Computed values

Within r2SCAN+rVV10, Ta3Si2 (P4/mbm) is found to have an electronic density of states near the Fermi level (within about 0.4 eV) of 0.489 states/eV per atom.
Within r2SCAN+rVV10+SOC, Ti-site Pb (Pb_Ti) (next to 10 Pd and 4 Ti) in Ti3Pd5 (P4/mmm) (1 out of 12) is found to have an electronic density of states near the Fermi level (within about 0.4 eV) of 0.729 states/eV per atom.